Simulation summary

r²SCAN-D4//ωB97X-D3(BJ) predicts that the Ta((CH3)3CN)(N(CH3)2)3 + SiH4 → Ta((CH3)3CNH)(N(CH3)2)3(SiH3) addition channel in the gas phase (remark: not checked against measurements) has an activation enthalpy at 298 K (from separated reactants, singlet path) of 95.6 kJ/mol. r²SCAN-D4//ωB97X-D3(BJ) predicts that the gas-phase protolysis Sc(Me-amd)3 + CH3OH → Sc(Me-amd)2(CH3O) + HMe-amd (HMe-amd: N,N'-dimethylacetamidine, Me-amd: N,N'-dimethylacetamidinate) (remark: the same calculation in ωB97M-V missed its lab check on activation energies; the saddle lies below the separated products) has an activation enthalpy at 298 K (from separated reactants, singlet path) of -61.0 kJ/mol. PW6B95-D3(BJ)//ωB97X-D3(BJ) gives the gas-phase addition Mo((CH3)3CN)2Cl2 + SiH2Cl2 → Mo(SiH2ClNC(CH3)3)((CH3)3CN)Cl3 (remark: not checked against measurements; part of the path wasn't followed, so the barrier may be higher) an activation enthalpy at 298 K (from separated reactants, singlet path) of 51.4 kJ/mol. ωB97M-V//ωB97X-D3(BJ) gives the gas-phase reaction TaClI4 + HCl → TaCl2I3 + HI (remark: this method missed its lab check on activation energies) an activation enthalpy at 298 K (from separated reactants, singlet path) of 18.6 kJ/mol. CCSD(T)//ωB97X-D3(BJ) predicts that the gas-phase reaction WO2(NH2)Cl + NH3 → WO2(NH2)2 + HCl (remark: the same calculation in ωB97M-V missed its lab check on activation energies; its basis overbinds saddles with such heavy atoms, so the barrier is probably too low) has an activation enthalpy at 298 K (from separated reactants, singlet path) of 54.5 kJ/mol. r²SCAN-D4//ωB97X-D3(BJ) gives the gas-phase reaction SiF3I + HI → SiF2I2 + HF (remark: the same calculation in ωB97M-V missed its lab check on activation energies) an activation enthalpy at 298 K (from separated reactants, singlet path) of 163.1 kJ/mol. ωB97M-V//ωB97X-D3(BJ) predicts that the gas-phase reaction TaI5 + CH3CH2OH → Ta(CH3CH2O)I4 + HI (remark: this method missed its lab check on activation energies) has an activation enthalpy at 298 K (from separated reactants, singlet path) of -13.2 kJ/mol. r²SCAN-D4//ωB97X-D3(BJ) gives the ligand redistribution RhCl3(g) + SiH2I2(g) → RhCl2I(g) + SiH2ClI(g) (remark: not checked against measurements; a ground state's spin is unsure; a lower saddle may exist) an activation enthalpy at 298 K (from separated reactants, triplet path) of -65.5 kJ/mol. PW6B95-D3(BJ)//ωB97X-D3(BJ) gives the ligand redistribution MoH3Cl(g) + SiH4(g) → MoH4(g) + SiH3Cl(g) (remark: not checked against measurements; the saddle lies below the separated products) an activation enthalpy at 298 K (from separated reactants, triplet path) of 60.9 kJ/mol. PBE0-D3(BJ)//ωB97X-D3(BJ) gives the gas-phase reaction WH(O)2Cl + H2 → WH2(O)2 + HCl (remark: the same calculation in ωB97M-V missed its lab check on activation energies; the saddle lies below the separated products) an activation enthalpy at 298 K (from separated reactants, singlet path) of 120.6 kJ/mol. CCSD(T)//ωB97X-D3(BJ) gives the gas-phase oxidative addition Rh(EtCp) + HF → RhH(EtCp)F (remark: the same calculation in ωB97M-V missed its lab check on activation energies; its basis overbinds saddles with such heavy atoms, so the barrier is probably too low) an activation enthalpy at 298 K (from separated reactants, singlet path) of -4.8 kJ/mol. PBE0-D3(BJ)//ωB97X-D3(BJ) predicts that the gas-phase reaction Rh(hfac)(CO) + CH3OH → RhH(CH3O)(hfac)(CO) (hfac: hexafluoroacetylacetonate) (remark: the same calculation in ωB97M-V missed its lab check on activation energies) has an activation enthalpy at 298 K (from separated reactants, singlet path) of 6.7 kJ/mol. r²SCAN-D4//ωB97X-D3(BJ) gives the gas-phase abstraction Ni(EtCp)2 + F → Ni(cyclo[C(CHCH3)CHCHCHCH])(EtCp) + HF (remark: the same calculation in ωB97M-V missed its lab check on activation energies) an activation enthalpy at 298 K (from separated reactants, doublet path) of -234.8 kJ/mol. PW6B95-D3(BJ)//ωB97X-D3(BJ) predicts that the W(CH2)(CH3)5 + H2 abstraction channel of the gas-phase H + W(CH3)6 reaction (remark: the same calculation in ωB97M-V missed its lab check on activation energies) has an activation enthalpy at 298 K (from separated reactants, doublet path) of 12.5 kJ/mol. CCSD(T)//ωB97X-D3(BJ) predicts that the gas-phase reaction SiH(CH3)3 + CH3SH → SiH(CH3)2(SCH3) + CH4 (remark: the same calculation in ωB97M-V missed its lab check on activation energies) has an activation enthalpy at 298 K (from separated reactants, singlet path) of 221.4 kJ/mol. PW6B95-D3(BJ)//ωB97X-D3(BJ) gives the gas-phase reaction PtF6 + H2O2 → Pt(OOH)F5 + HF (remark: the same calculation in ωB97M-V missed its lab check on activation energies; strong spin-orbit coupling is left out) an activation enthalpy at 298 K (from separated reactants, triplet path) of -103.4 kJ/mol. PBE0-D3(BJ)//ωB97X-D3(BJ) gives the gas-phase abstraction by NH2 from Ir(EtCp)(CO)2, giving Ir(cyclo[C(CH2CH2)CHCHCHCH])(CO)2 and NH3 (remark: the same calculation in ωB97M-V missed its lab check on activation energies) an activation enthalpy at 298 K (from separated reactants, doublet path) of 12.7 kJ/mol. r²SCAN-D4//ωB97X-D3(BJ) gives the gas-phase abstraction Rh(EtCp)(CO)2 + H → Rh(cyclo[C(CHCH3)CHCHCHCH])(CO)2 + H2 (remark: the same calculation in ωB97M-V missed its lab check on activation energies) an activation enthalpy at 298 K (from separated reactants, doublet path) of -9.3 kJ/mol. r²SCAN-D4//ωB97X-D3(BJ) gives the gas-phase reaction Al(CH3O)2(CH3) + CH3OH → Al(CH3O)3 + CH4 (remark: the same calculation in ωB97M-V missed its lab check on activation energies) an activation enthalpy at 298 K (from separated reactants, singlet path) of -28.6 kJ/mol. PW6B95-D3(BJ)//ωB97X-D3(BJ) gives the formation of GeH3SiHCl2 from SiH2Cl2 and GeH2 via gas-phase insertion (remark: the same calculation in ωB97M-V missed its lab check on activation energies; a lower saddle may exist) an activation enthalpy at 298 K (from separated reactants, singlet path) of -23.8 kJ/mol. ωB97M-V//ωB97X-D3(BJ) predicts that the ligand redistribution RuOF4(g) + SiCl4(g) → RuOClF3(g) + SiCl3F(g) (remark: not checked against measurements) has an activation enthalpy at 298 K (from separated reactants, singlet path) of 55.9 kJ/mol. PW6B95-D3(BJ)//ωB97X-D3(BJ) gives the ligand redistribution Mo(CH3)3Cl2(g) + Al(CH3)3(g) → Mo(CH3)4Cl(g) + Al(CH3)2Cl(g) (remark: not checked against measurements; a lower saddle may exist) an activation enthalpy at 298 K (from separated reactants, doublet path) of -19.4 kJ/mol. ωB97M-V//ωB97X-D3(BJ) predicts that the gas-phase reaction SiH2Cl2 + H2 → SiH3Cl + HCl (remark: this method missed its lab check on activation energies) has an activation enthalpy at 298 K (from separated reactants, singlet path) of 218.5 kJ/mol. ωB97M-V//ωB97X-D3(BJ) gives the gas-phase protolysis Ti(CH3)Cl3 + HI → TiCl3I + CH4 (remark: this method missed its lab check on activation energies) an activation enthalpy at 298 K (from separated reactants, singlet path) of 70.6 kJ/mol. PW6B95-D3(BJ)//ωB97X-D3(BJ) gives the gas-phase abstraction Rh(EtCp)(CO)2 + CH3 → Rh(cyclo[C(CH2CH2)CHCHCHCH])(CO)2 + CH4 (remark: the same calculation in ωB97M-V missed its lab check on activation energies) an activation enthalpy at 298 K (from separated reactants, doublet path) of 43.9 kJ/mol. ωB97M-V//ωB97X-D3(BJ) predicts that the gas-phase reaction MoO2Br2 + CH3SH → MoO2(CH3S)Br + HBr (remark: this method missed its lab check on activation energies) has an activation enthalpy at 298 K (from separated reactants, singlet path) of 61.3 kJ/mol. PBE0-D3(BJ)//ωB97X-D3(BJ) gives the formation of RhH(Me-amd)F(CO) from Rh(Me-amd)(CO) and HF by gas-phase oxidative addition (Me-amd: N,N'-dimethylacetamidinate) (remark: the same calculation in ωB97M-V missed its lab check on activation energies) an activation enthalpy at 298 K (from separated reactants, singlet path) of 6.1 kJ/mol. CCSD(T)//ωB97X-D3(BJ) predicts that the formation of W(SiHClF)F5 from WF6 and SiHCl via gas-phase insertion (remark: the same calculation in ωB97M-V missed its lab check on activation energies; its basis overbinds saddles with such heavy atoms, so the barrier is probably too low) has an activation enthalpy at 298 K (from separated reactants, singlet path) of 31.2 kJ/mol. r²SCAN-D4//ωB97X-D3(BJ) gives the gas-phase reaction Ru(acac)2(CO)2 + C6H5OH → Ru(OC6H5)(acac)(CO)2 + Hacac (second reactant: a molecular model of a phenolic hydroxyl; surface modeled: an oxidised carbon mask, or a resist; Hacac: acetylacetone (enol), acac: acetylacetonate) (remark: not checked against measurements; the saddle lies below the separated products) an activation enthalpy at 298 K (from separated reactants, singlet path) of 1.1 kJ/mol. PBE0-D3(BJ)//ωB97X-D3(BJ) predicts that the gas-phase reaction Pt(MeCp)(CH3)3 + SiCl4 → Pt(MeCp)(CH3)2Cl + SiCl3CH3 (remark: not checked against measurements; part of the path wasn't followed, so the barrier may be higher) has an activation enthalpy at 298 K (from separated reactants, singlet path) of 163.7 kJ/mol. r²SCAN-D4//ωB97X-D3(BJ) gives the gas-phase abstraction Rh(EtCp)(cod) + CH3 → Rh(cyclo[CH2CH2CHCHCH2CHCHCH])(EtCp) + CH4 (cod: 1,5-cyclooctadiene) (remark: the same calculation in ωB97M-V missed its lab check on activation energies) an activation enthalpy at 298 K (from separated reactants, doublet path) of 14.9 kJ/mol. r²SCAN-D4//ωB97X-D3(BJ) predicts that the gas-phase protolysis TiCpCl3 + HCOOH → Ti(HCOO)Cl3 + CpH (remark: the same calculation in ωB97M-V missed its lab check on activation energies) has an activation enthalpy at 298 K (from separated reactants, singlet path) of 91.7 kJ/mol.